{"compound": "ordered In0.6Ga0.4P0.6Sb0.4", "space_group": "R3m", "method": "PET-OMat-S+D3(BJ) (machine-learned potential)", "modulus of rigidity (Hill average) [GPa]": 21.16, "Hill Young's modulus E_H [GPa]": 56.06, "elastic constant C11 [GPa]": 78.40, "elastic constant C12 [GPa]": 33.95, "elastic constant C13 [GPa]": 37.56, "elastic constant C33 [GPa]": 111.5}
{"compound": "CaCu2SiS2Se2", "space_group": "Fmm2", "method": "DFT-r2SCAN", "modulus of rigidity (Hill average) [GPa]": 23.58, "Hill Young's modulus E_H [GPa]": 63.02, "Poisson's ratio ν_H in the Hill approximation": 0.337, "v_L (polycrystal) [km/s]": 4.826, "transverse wave speed c_T in a polycrystalline solid [km/s]": 2.396}
{"compound": "RhAgRbKF6", "space_group": "F-43m", "method": "DFT-PBEsol", "modulus of rigidity (Hill average) [GPa]": 13.38, "Hill Young's modulus E_H [GPa]": 37.19, "frequency of the highest optical mode at Γ in the computed cell [1/cm]": 506.3, "Poisson's ratio ν_H in the Hill approximation": 0.390, "v_L (polycrystal) [km/s]": 3.976, "transverse wave speed c_T in a polycrystalline solid [km/s]": 1.690}
{"compound": "ordered Ba0.5Sr1.5N2Cl", "space_group": "P1", "method": "PET-OMAD-S (machine-learned potential)", "modulus of rigidity (Hill average) [GPa]": 22.05, "Hill Young's modulus E_H [GPa]": 56.22, "frequency of the highest optical mode at Γ in the computed cell [1/cm]": 1297, "ΔE_mix vs. C2/c Sr2N2Cl and C2/c Ba2N2Cl [meV atom⁻¹]": 7.506, "Poisson's ratio ν_H in the Hill approximation": 0.275, "v_L (polycrystal) [km/s]": 4.046}